First-principles data

crystal & symmetry & case & theory & remark & result \\
\hline
TiSbTe & Immm & (100) surface, 11.1 Å film & HSE & doubtful: it includes the strain energy of another functional's geometry & surface energy per unit area 1.03 J/m^2 \\
MgCd3Te4 & P-43m & - & PBEsol+D3(BJ) & - & B$_{0}$ 44 GPa \\
Sc3O & P6322 & - & r²SCAN & - & computed band gap E$_{g}$ 0.00 eV \\
KLi2As & Pmmn & Mn substituting for Li, 1 in 32 & HSE & - & computed widest DOS gap near the Fermi level E$_{F}$ 0.929 eV; net spin magnetisation per cell 4 μ_B; max. atomic spin moment m$_{s}$ 4.321 μ_B \\
triclinic Hf$_{2}$Nb$_{2}$Se$_{3}$STe$_{4}$ & P1 & - & rVV10 & doubtful: the average over energy may be far from the value at the Fermi level itself, and can even change the other way & density of electronic states g(E) within roughly 0.4 eV on either side of the Fermi level 0.533 states/eV per atom \\
HfSb2 & Pnnm & (010) surface, 11.2 Å film & HISS & - & computed band gap E$_{g}$ 0.00 eV \\
orthorhombic W$_{4}$Ge$_{3}$Si$_{5}$ & Amm2 & - & optB88-vdW & - & density of electronic states g(E) within roughly 0.4 eV on either side of the Fermi level 0.184 states/eV per atom \\
monoclinic Ba$_{2}$NiB$_{2}$O$_{6}$ & C2/m & - & PBEsol+DMFT & - & maximum long-time d-shell magnetic moment in the paramagnetic phase 1.891 μ_B; highest instantaneous on-site magnetic moment of the d electrons 1.919 μ_B \\
tetragonal Ti$_{4}$FeRh & P4/mmm & (101) surface plane, 11.4 Å thin film & r²SCAN+rVV10 & - & density of electronic states g(E) within roughly 0.2 eV on either side of the Fermi level 0.842 states/eV per atom \\
Zr8Sn & I4/mmm & (110) surface, 13.6 Å film & HISS & - & density of electronic states g(E) within roughly 0.2 eV on either side of the Fermi level 1.264 states/eV per atom \\
orthorhombic Cu$_{2}$InSn & Pmc2$_{1}$ & - & HSE & - & density of electronic states g(E) within roughly 0.4 eV on either side of the Fermi level 0.286 states/eV per atom \\
tetragonal Y$_{2}$Pt$_{4}$Al$_{3}$Ge & P$\bar{4}$m2 & neutral Pt vacancy (V$_\text{Pt}$) (site 1 of 3), 30-atom supercell, referenced to the pure elements & PET-MAD-S 1.6 (machine-learned potential) & - & energy of formation 2.06 eV \\